Sc2PbHfO6 (R3), Mn substituting for Sc (site 2 of 2), 1 in 8 by TM (remark: doubtful: the run may have ended in a false, metastable or unconverged electronic or spin state) => net spin magnetization integrated over the cell 2 μB, highest spin magnetic moment among all atomic sites 1.865 μB
Cs2BiCl5 (I4mm), neutral Cs interstitial, 32-atom cell by DFT-PBEsol => net spin magnetization integrated over the cell 1 μB, highest spin magnetic moment among all atomic sites 0.322 μB